First-principles data

Crystal; Functional; Remark; ΔH of reaction at 298 K [kJ/mol]
vapor-phase conversion of AlH(CH3)2 and TiCl4 into AlH(CH3)Cl and Ti(CH3)Cl3 by exchange of ligands; r2SCAN-D4//ωB97X-D3(BJ); not checked against measurements; -6.2